Computed values

Compound, Space group, Functional, Remark, Energy of mixing from Rb4HFBr2 and Cs4HFBr2 in the P2/m structure [meV/atom]
monoclinic Rb3CsHFBr2, Pm, DFT-HSE06, doubtful: it includes the strain energy of another functional's geometry, 2.283